{"formula": "amorphous SiO2 with 4.1 OH per nm²", "case": "reaction [C2H3O2]* + Hf(NMe2)4 → NMe2* + [C2H3O2]Hf(NMe2)3 (Hf(NMe2)4 = tetrakis(dimethylamido)hafnium) at a full inhibitor layer of acetic acid (bound by AcOH + OH* → C2H3O2* + H2O; 3.4 per nm²), less one molecule per cell,, 1.45 nm² cell, gas at 10 Pa", "xc": "transition-state theory on r2SCAN+rVV10", "remark": "not checked against measurements; an unconfirmed saddle; one patch of a glass that a learned potential made; the slab has a lower form; with estimated vibrations", "log₁₀ of the Arrhenius prefactor for the surface reaction starting from the adsorbed state, in s⁻¹, at 250 °C": 13.1, "log10 k_fwd (k_fwd in s⁻¹, adsorbed reactant) at 250 °C": 8.8}
{"formula": "O2 on Al-terminated RuAl(100)", "xc": "detailed balance with unit sticking on RPBE//rev-vdW-DF2", "remark": "the same calculation in rev-vdW-DF2 missed its lab check on binding energies", "common logarithm of the desorption rate coefficient k_des in s⁻¹ at 200 °C": -14.2, "common logarithm of the desorption rate coefficient k_des in s⁻¹ at 300 °C": -8.9, "common logarithm of the desorption rate coefficient k_des in s⁻¹ at 400 °C": -5.3}
{"formula": "O-site vacancy in the amorphous phase of InGaZnO4", "case": "realization no. 7 of the 168-atom cell", "xc": "DD-PBE0", "remark": "a learned potential made the glass; not checked against measurements; corrected for the glass's own relaxation", "macroscopic migration barrier, highest saddle on the easiest long-range path minus deepest-site energy, q = +2 [eV]": 1.57}
{"formula": "amorphous 2:1:1 indium-gallium-zinc oxide", "case": "Zn atom (bonded to 6 O; to 4 O without the defect; 3.79 Å from the defect) at an O vacancy (charge +2; the missing O was bonded to 3 In and 1 Zn; nearest metals In at 2.4 Å, Zn at 2.5 Å, In at 2.6 Å, In at 2.6 Å and In at 3.4 Å)", "xc": "r2SCAN", "remark": "such values missed their lab check; a learned potential made the glass", "QCC C_Q for Zn-67 [MHz]": 17.2, "asymmetry parameter η of the electric field gradient tensor": 0.65}
{"formula": "corundum (Al2O3)", "case": "carbon substituting for aluminum (CAl), charge 0, spin 1/2, about C3 symmetry, nucleus: C with 3 O at 1.40 Å, part of the defect and with the most spin", "xc": "HSE06", "¹³C isotropic hyperfine parameter a_iso [MHz]": 546, "¹³C anisotropic hyperfine parameter b (A∥ = a + 2b) [MHz]": 82.0, "net spin within the atom's Voronoi cell [electrons]": 0.714, "s-orbital spin population in the atom's PAW sphere [electrons]": 0.084, "PAW-sphere p spin population of the atom [electrons]": 0.412}
{"formula": "(OH + H)/Si(100)-(2×1) with one pair on every dimer and all pairs oriented alike along the row", "case": "band of the antisymmetric deformation of CH3 bonded to Si (6 modes per cell) at the reacting site after the step O-H* + SiMe3(NMe2) → O-SiMe3* + HNMe2, cell covering 1.2 square nanometres", "xc": "r2SCAN+rVV10", "remark": "the product may have lower forms", "harmonic frequency ω of the band's lowest-frequency mode [cm-1]": 1426, "harmonic wave number of the uppermost mode in the band [cm-1]": 1454}
{"formula": "gas-phase reaction Co(EtCp)2 → Co(cyclo[C(CH2)CHCHCHCH])(EtCp) + CH3", "xc": "PBE0-D3(BJ)", "remark": "not checked against measurements; a ground state's spin is unsure", "enthalpy of reaction at 298 K [kJ mol⁻¹]": 272.6, "reaction entropy at 298 K and 1 bar [J/(mol K)]": 149}
{"formula": "gaseous AlCl(NHMe)", "case": "name: chloro(methylamido)aluminium", "xc": "binary-encounter-Bethe (BEB) theory on Hartree-Fock orbitals with an ωB97M-V threshold", "remark": "not checked against measurements", "total cross section for ionization by electron impact at 10 eV [Å²]": 0.341, "total cross section for ionization by electron impact at 12 eV [Å²]": 0.856, "total cross section for ionization by electron impact at 15 eV [Å²]": 2.15, "total cross section for ionization by electron impact at 20 eV [Å²]": 4.79, "total cross section for ionization by electron impact at 30 eV [Å²]": 8.28, "total cross section for ionization by electron impact at 50 eV [Å²]": 10.9}